rhombohedral lithium tin oxide Li4Sn3O8 (R-3m, #166)
functional: DFT (r2SCAN)
E_f: -1.97 eV atom⁻¹